When V_Se in chalcopyrite copper aluminum diselenide is calculated with the study of a defect (r2SCAN, against HSE06's band edges), the defect formation energy E_f (E_F at midgap, most favorable chemical potentials) is 2.40 eV.